Computed values

r2SCAN with semicore states predicts that an O atom (bonded to 2 In and 1 Zn at 1.88 to 2.13 Å) in a-In–Ga–Zn–O with cation ratio In:Ga:Zn = 3:1:1 (undefected host, quenched structure no. 8) (remark: such values missed their lab check; a learned potential made the glass) has a ¹⁷O C_Q of 4.43 MHz.
r²SCAN predicts that an O atom (bonded to 2 In and 1 Zn; 3.21 Å from the defect) at interstitial H (charge +1; as a hydroxyl; nearest metals Zn at 2.2 Å, In at 2.6 Å, In at 2.7 Å, In at 2.7 Å and In at 2.9 Å) in amorphous In-Zn-O with In:Zn = 1:1 (remark: such values missed their lab check; a learned potential made the glass) has a ¹⁷O C_Q of 2.67 MHz and a η (EFG) of 0.71.
r2SCAN with semicore states predicts that an O atom (bonded to 3 Ga at 1.82 to 2.01 Å) in amorphous In-Ga oxide (In:Ga = 1:2) (defect-free, quenched sample 5) (remark: such values missed their lab check; a learned potential made the glass) has a ¹⁷O C_Q of 4.50 MHz.
r²SCAN predicts that an O atom (bonded to 3 In and 1 Ga; 2.65 Å from the defect) at interstitial H (charge +1; as a hydroxyl; nearest metals In at 2.5 Å, In at 2.5 Å, In at 2.8 Å, In at 3.0 Å and In at 3.1 Å) in amorphous In-Ga-O with In:Ga = 2:1 (remark: such values missed their lab check; a learned potential made the glass) has a ¹⁷O C_Q of 2.47 MHz and a η (EFG) of 0.77.
LAK on r2SCAN geometries predicts that an O atom (bonded to 2 In and 2 Zn; 3.43 Å from the defect) at an O vacancy holding two H (charge +2; as one H on metal and a hydroxyl; the missing O was bonded to 1 In and 2 Zn; nearest metals Zn at 1.9 Å, Zn at 2.0 Å, In at 2.2 Å, Zn at 2.7 Å and Zn at 3.1 Å) in amorphous In-Ga-Zn oxide (In:Ga:Zn = 5:1:6) (remark: such values missed their lab check; a learned potential made the glass) has a ¹⁷O C_Q of -2.78 MHz.
r2SCAN with semicore states gives an O atom (bonded to 3 Ga at 1.87 to 1.95 Å) in Ga₂O₃ with an amorphous structure (undefected host, quenched structure no. 5) (remark: such values missed their lab check; a learned potential made the glass) a ¹⁷O C_Q of 5.58 MHz.
LAK on r2SCAN geometries gives an O atom (bonded to 1 Ga and 2 Zn; 3.59 Å from the defect) at interstitial H (charge -1; as H on metal; nearest metals Ga at 1.5 Å, Zn at 2.2 Å, Ga at 2.7 Å, Ga at 3.0 Å and Ga at 3.3 Å) in amorphous Ga-Zn-O with Ga:Zn = 5:1 (remark: such values missed their lab check; a learned potential made the glass; usually not the lowest form at this charge; includes a lasting rearrangement of the glass) a ¹⁷O C_Q of 4.81 MHz.
r²SCAN gives an O atom (bonded to 3 Ga; 3.30 Å from the defect) at an O vacancy with one H 3.1 Å away (charge -1; as H on metal; the missing O was bonded to 1 Ga and 2 Zn; the metals nearest to the vacant site are Zn at 1.6 Å, Ga at 1.6 Å, Zn at 2.2 Å, Zn at 2.6 Å and In at 3.3 Å) in a-In–Ga–Zn–O with cation ratio In:Ga:Zn = 2:1:1 (remark: such values missed their lab check; a learned potential made the glass; the structure isn't a minimum in HSE06; it may ionize in a larger cell; metals trap two of the electrons, and in HSE06 such forms are almost never as stable as charge +1) a ¹⁷O C_Q of 4.36 MHz and a η (EFG) of 0.58.
HSE06 on r2SCAN geometries gives an O atom (bonded to 4 In; 2.75 Å from the defect) at interstitial H (charge -1; as a hydroxyl; nearest metals In at 2.3 Å, In at 2.6 Å, In at 2.7 Å, In at 2.9 Å and In at 3.0 Å) in In₂O₃ with an amorphous structure (remark: such values missed their lab check; a learned potential made the glass; metals trap two of the electrons, and in HSE06 such forms are almost never as stable as charge +1; includes a lasting rearrangement of the glass) a ¹⁷O C_Q of -2.16 MHz.
LAK on r2SCAN geometries predicts that an O atom (bonded to 3 In and 1 Ga; to 2 In and 1 Ga without the defect; 2.78 Å from the defect) at an O vacancy holding one H (charge -1; as H on metal; the missing O was bonded to 2 In, 1 Ga and 1 Zn; nearest metals Ga at 1.6 Å, In at 2.1 Å, In at 2.2 Å, Zn at 2.9 Å and Zn at 3.0 Å) in a-In–Ga–Zn–O with cation ratio In:Ga:Zn = 3:2:1 (remark: such values missed their lab check; a learned potential made the glass; it may ionize in a larger cell; metals trap two of the electrons, and in HSE06 such forms are almost never as stable as charge +1; the sign means little, as η is near 1) has a ¹⁷O C_Q of -1.78 MHz.
r2SCAN with semicore states predicts that an O atom (bonded to 3 In at 2.02 to 2.12 Å) in a-In–Ga–Zn–O with cation ratio In:Ga:Zn = 10:1:1 (undefected host, quenched structure no. 7) (remark: such values missed their lab check; a learned potential made the glass) has a ¹⁷O C_Q of 5.20 MHz.
LAK on r2SCAN geometries gives an O atom (bonded to 3 Ga at 1.85 to 1.98 Å) in amorphous In-Ga-O with In:Ga = 1:5 (undefected host, quenched structure no. 5) (remark: such values missed their lab check; a learned potential made the glass) a ¹⁷O C_Q of 5.16 MHz.
r²SCAN predicts that an O atom (bonded to 2 In and 2 Ga; 2.85 Å from the defect) at an O vacancy (charge 0; the missing O was bonded to 1 In and 2 Ga; nearest metals Ga at 1.6 Å, Ga at 1.6 Å, In at 2.3 Å, Ga at 3.5 Å and Ga at 3.8 Å) in amorphous In-Ga-Zn oxide (In:Ga:Zn = 2:3:1) (remark: such values missed their lab check; a learned potential made the glass) has a ¹⁷O C_Q of -3.81 MHz and a η (EFG) of 0.84.
LAK on r2SCAN geometries gives an O atom (bonded to 4 Zn; 2.23 Å from the defect) at an O vacancy holding one H (charge +1; as H on metal; the missing O was bonded to 4 Zn; nearest metals Zn at 1.9 Å, Zn at 2.0 Å, Zn at 2.1 Å, Zn at 3.1 Å and Zn at 3.1 Å) in amorphous In-Zn oxide (In:Zn = 1:5) (remark: such values missed their lab check; a learned potential made the glass) a ¹⁷O C_Q of -1.88 MHz.
HSE06 on r2SCAN geometries gives an O atom (bonded to 1 In and 3 Zn; 2.88 Å from the defect) at interstitial H (charge -1; as H on metal; nearest metals Zn at 1.6 Å, In at 1.9 Å, Zn at 2.7 Å, Zn at 3.0 Å and Zn at 3.1 Å) in amorphous In-Zn oxide (In:Zn = 1:3) (remark: such values missed their lab check; a learned potential made the glass; usually not the lowest form at this charge) a ¹⁷O C_Q of 2.22 MHz.
LAK on r2SCAN geometries predicts that an O atom (bonded to 1 Ga and 3 Zn; 2.87 Å from the defect) at an O vacancy (charge 0; the missing O was bonded to 1 Ga and 3 Zn; nearest metals Ga at 1.4 Å, Zn at 1.7 Å, Zn at 2.0 Å, Zn at 2.3 Å and Zn at 3.4 Å) in amorphous Ga-Zn-O with Ga:Zn = 1:5 (remark: such values missed their lab check; a learned potential made the glass) has a ¹⁷O C_Q of -1.98 MHz.
r²SCAN gives an O atom (bonded to 1 In, 1 Ga and 2 Zn; 2.69 Å from the defect) at an O vacancy with one H 2.3 Å away (charge -1; as H on metal; the missing O was bonded to 1 In and 2 Ga; the metals nearest to the vacant site are Ga at 1.5 Å, Zn at 1.6 Å, Zn at 2.3 Å, Ga at 2.5 Å and Ga at 3.0 Å) in InGaZnO₄ with an amorphous structure (remark: such values missed their lab check; a learned potential made the glass; metals trap two of the electrons, and in HSE06 such forms are almost never as stable as charge +1) a ¹⁷O C_Q of -2.34 MHz and a η (EFG) of 0.36.
HSE06 on r2SCAN geometries gives an O atom (bonded to 2 In; to 3 In without the defect; 1.59 Å from the defect) at interstitial H (charge -1; as a hydroxyl; nearest metals In at 2.6 Å, In at 2.6 Å, In at 2.9 Å, In at 3.2 Å and In at 3.5 Å) in amorphous In-Ga-O with In:Ga = 3:1 (remark: such values missed their lab check; a learned potential made the glass; metals trap two of the electrons, and in HSE06 such forms are almost never as stable as charge +1; the sign means little, as η is near 1) a ¹⁷O C_Q of 3.65 MHz.
LAK on r2SCAN geometries gives an O atom (bonded to 1 In and 2 Ga; 2.80 Å from the defect) at interstitial H (charge +1; as a hydroxyl; nearest metals Ga at 2.4 Å, Ga at 2.6 Å, In at 2.6 Å, Zn at 2.8 Å and In at 3.3 Å) in a-In–Ga–Zn–O with cation ratio In:Ga:Zn = 1:4:1 (remark: such values missed their lab check; a learned potential made the glass; includes a lasting rearrangement of the glass) a ¹⁷O C_Q of 5.64 MHz.
HSE06 on r2SCAN geometries gives an O atom (bonded to 3 In and 1 Zn; 3.00 Å from the defect) at an O vacancy with one H 2.2 Å away (charge -1; as H on metal; the missing O was bonded to 1 In and 3 Zn; the metals nearest to the vacant site are Zn at 1.5 Å, In at 1.9 Å, Zn at 2.4 Å, Zn at 2.5 Å and Zn at 3.7 Å) in a-In–Ga–Zn–O with cation ratio In:Ga:Zn = 2:1:2 (remark: such values missed their lab check; a learned potential made the glass; metals trap two of the electrons, and in HSE06 such forms are almost never as stable as charge +1) a ¹⁷O C_Q of 1.44 MHz.
LAK on r2SCAN geometries predicts that an O atom (neighbours In at 2.06 Å (which has 6 O), In at 2.09 Å (5 O), In at 2.11 Å (6 O); 2.67 Å from the defect) at an O vacancy with one H 3.7 Å away (charge -1; as H on metal; the missing O was bonded to 3 In; the metals nearest to the vacant site are In at 1.9 Å, In at 2.0 Å, In at 2.4 Å, In at 2.7 Å and Zn at 4.0 Å) in amorphous In-Zn-O with In:Zn = 5:1 (remark: such values missed their lab check; a learned potential made the glass; the structure isn't a minimum in HSE06; it may ionize in a larger cell; metals trap two of the electrons, and in HSE06 such forms are almost never as stable as charge +1) has a ¹⁷O C_Q of 3.47 MHz and a η (EFG) of 0.64.
r²SCAN gives an O atom (bonded to 1 In, 2 Ga and 1 Zn; to 1 In and 2 Ga without the defect; 3.97 Å from the defect) at an O vacancy holding two H (charge +2; as one H on metal and a hydroxyl; the missing O was bonded to 2 Ga and 1 Zn; nearest metals Ga at 1.7 Å, Zn at 2.1 Å, Ga at 2.9 Å, Ga at 3.1 Å and Zn at 3.3 Å) in a-In–Ga–Zn–O with cation ratio In:Ga:Zn = 1:2:1 (remark: such values missed their lab check; a learned potential made the glass; includes a lasting rearrangement of the glass) a ¹⁷O C_Q of -3.95 MHz and a η (EFG) of 0.39.
r²SCAN predicts that an O atom (bonded to 2 Ga and 1 Zn; 2.84 Å from the defect) at an O vacancy holding one H (charge +1; as H on metal; the missing O was bonded to 2 Ga and 1 Zn; nearest metals Ga at 1.6 Å, Ga at 2.0 Å, Zn at 2.5 Å, Zn at 3.1 Å and Zn at 3.3 Å) in amorphous Ga-Zn-O with Ga:Zn = 1:1 (remark: such values missed their lab check; a learned potential made the glass) has a ¹⁷O C_Q of 4.16 MHz and a η (EFG) of 0.80.
r²SCAN gives an O atom (bonded to 1 In, 1 Ga and 1 Zn; 3.64 Å from the defect) at interstitial H (charge +1; as a hydroxyl; nearest metals Zn at 2.4 Å, In at 2.5 Å, Zn at 2.5 Å, In at 2.6 Å and Zn at 2.7 Å) in a-In–Ga–Zn–O with cation ratio In:Ga:Zn = 1:1:4 (remark: such values missed their lab check; a learned potential made the glass; includes a lasting rearrangement of the glass) a ¹⁷O C_Q of 2.46 MHz and a η (EFG) of 0.06.
r2SCAN with semicore states gives an O atom (bonded to 2 In and 2 Zn at 2.03 to 2.26 Å) in amorphous In-Zn oxide (In:Zn = 1:2) (defect-free, quenched sample 3) (remark: such values missed their lab check; a learned potential made the glass; the sign means little, as η is near 1) a ¹⁷O C_Q of -1.91 MHz.
r²SCAN gives an O atom (bonded to 4 In; 3.60 Å from the defect) at an O vacancy (charge 0; the missing O was bonded to 4 In; nearest metals In at 1.9 Å, In at 2.2 Å, In at 2.3 Å, In at 2.7 Å and In at 3.9 Å) in a-In–Ga–Zn–O with cation ratio In:Ga:Zn = 4:1:1 (remark: such values missed their lab check; a learned potential made the glass) a ¹⁷O C_Q of -3.11 MHz and a η (EFG) of 0.69.
HSE06 on r2SCAN geometries gives an O atom (neighbours Zn at 1.88 Å (which has 4 O), Zn at 1.90 Å (4 O), In at 2.15 Å (5 O); 3.49 Å from the defect) at an O vacancy holding one H (charge -1; as H on metal; the missing O was bonded to 3 In and 1 Zn; nearest metals In at 2.0 Å, Zn at 2.4 Å, In at 2.4 Å, In at 2.5 Å and Zn at 2.9 Å) in a-In–Ga–Zn–O with cation ratio In:Ga:Zn = 2:1:3 (remark: such values missed their lab check; a learned potential made the glass; metals trap two of the electrons, and in HSE06 such forms are almost never as stable as charge +1; includes a lasting rearrangement of the glass) a ¹⁷O C_Q of 4.34 MHz and a η (EFG) of 0.64.
LAK on r2SCAN geometries predicts that an O atom (bonded to 1 In and 3 Zn; 3.38 Å from the defect) at an O vacancy (charge +2; the missing O was bonded to 2 In and 1 Zn; nearest metals Zn at 2.2 Å, In at 2.6 Å, In at 2.6 Å, Zn at 2.9 Å and In at 3.1 Å) in a-In–Ga–Zn–O with cation ratio In:Ga:Zn = 3:1:2 (remark: such values missed their lab check; a learned potential made the glass) has a ¹⁷O C_Q of 2.60 MHz.
HSE06 on r2SCAN geometries gives an O atom (bonded to 3 Ga; 2.63 Å from the defect) at an O vacancy with one H 3.6 Å away (charge -1; as H on metal; the missing O was bonded to 2 Ga and 1 Zn; the metals nearest to the vacant site are Ga at 1.5 Å, Ga at 1.6 Å, Zn at 2.1 Å, Ga at 3.2 Å and Ga at 3.2 Å) in amorphous Ga-Zn-O with Ga:Zn = 2:1 (remark: such values missed their lab check; a learned potential made the glass; metals trap two of the electrons; includes a lasting rearrangement of the glass) a ¹⁷O C_Q of 5.11 MHz.
r²SCAN predicts that an O atom (bonded to 2 In and 1 Ga; 3.31 Å from the defect) at an O vacancy (charge 0; the missing O was bonded to 1 In and 2 Ga; nearest metals Ga at 1.4 Å, In at 1.9 Å, Ga at 2.2 Å, In at 3.6 Å and Ga at 3.7 Å) in amorphous In-Ga-O with In:Ga = 1:1 (remark: such values missed their lab check; a learned potential made the glass) has a ¹⁷O C_Q of 5.20 MHz and a η (EFG) of 0.06.
LAK on r2SCAN geometries gives an O atom (bonded to 1 Ga and 3 Zn; 2.86 Å from the defect) at an O vacancy with one H 3.9 Å away (charge -1; as H on metal; the missing O was bonded to 1 Ga and 3 Zn; the metals nearest to the vacant site are Zn at 1.5 Å, Zn at 1.6 Å, Zn at 1.8 Å, Zn at 2.0 Å and Zn at 3.3 Å) in amorphous Ga-Zn-O with Ga:Zn = 1:2 (remark: such values missed their lab check; a learned potential made the glass; metals trap two of the electrons, and in HSE06 such forms are almost never as stable as charge +1) a ¹⁷O C_Q of 3.72 MHz.